Calculated properties

- InZnHf₄C₂(112̄0) (space group P6̄m2, No. 187), 8.2-Å-thick slab: HSE03 (remark: doubtful: it includes the strain energy of another functional's geometry) surface energy 2.20 J/m²